Computed values

| Crystal | Space group | Theory | Result |
|---|---|---|---|
| RbBi3O4I2 | Amm2 | r²SCAN | electron effective mass m_n* (density of states) 0.81 m_0; effective density of states in the conduction band at room temperature 1.8e+19 cm⁻³; spacing of the two lowest CBs 0.70 eV; effective hole mass 1.1 m_0; m*_DOS,h 2.5 m_0; effective valence band density of states (300 K) 1e+20 cm⁻³ |
| FrSnSb | P63mc | r²SCAN+rVV10 | electron effective mass m_n* (density of states) 0.19 m_0; effective density of states in the conduction band at room temperature 2.1e+18 cm⁻³; spacing of the two lowest CBs 0.45 eV; effective hole mass 0.21 m_0; m*_DOS,h 0.68 m_0; effective valence band density of states (300 K) 1.4e+19 cm⁻³ |
| HoErO2S | P3m1 | r²SCAN | electron effective mass m_n* (density of states) 1.1 m_0; effective density of states in the conduction band at room temperature 2.7e+19 cm⁻³; spacing of the two lowest CBs 2.28 eV; effective hole mass 1.1 m_0; m*_DOS,h 2.8 m_0; effective valence band density of states (300 K) 1.2e+20 cm⁻³ |
| Be4WO7 | F-43m | r²SCAN | electron effective mass m_n* (density of states) 5.1 m_0; effective density of states in the conduction band at room temperature 2.9e+20 cm⁻³; spacing of the two lowest CBs 0.00 eV; effective hole mass 2.8 m_0; m*_DOS,h 6.5 m_0; effective valence band density of states (300 K) 4.1e+20 cm⁻³ |
| Na2Cd2Se2S | C2/m | r²SCAN+rVV10 | electron effective mass m_n* (density of states) 0.21 m_0; effective density of states in the conduction band at room temperature 2.4e+18 cm⁻³; spacing of the two lowest CBs 2.13 eV; effective hole mass 0.91 m_0; m*_DOS,h 1.5 m_0; effective valence band density of states (300 K) 4.8e+19 cm⁻³ |
| CsKCd2Sb2 | P-3m1 | r²SCAN+rVV10 | electron effective mass m_n* (density of states) 0.11 m_0; effective density of states in the conduction band at room temperature 8.6e+17 cm⁻³; spacing of the two lowest CBs 0.11 eV; effective hole mass 0.33 m_0; m*_DOS,h 0.82 m_0; effective valence band density of states (300 K) 1.9e+19 cm⁻³ |
| RaSrMn2O6 | P63/mmc | r²SCAN+U | electron effective mass m_n* (density of states) 4.2 m_0; effective density of states in the conduction band at room temperature 2.2e+20 cm⁻³; ΔE to next CB (same spin) 0.00 eV; effective hole mass 4.2 m_0; m*_DOS,h 3.4 m_0; effective valence band density of states (300 K) 1.6e+20 cm⁻³ |
| Cu3VSe2S2 | Cmm2 | r²SCAN | electron effective mass m_n* (density of states) 3.6 m_0; effective density of states in the conduction band at room temperature 1.7e+20 cm⁻³; spacing of the two lowest CBs 0.08 eV; effective hole mass 0.83 m_0; m*_DOS,h 1.1 m_0; effective valence band density of states (300 K) 2.9e+19 cm⁻³ |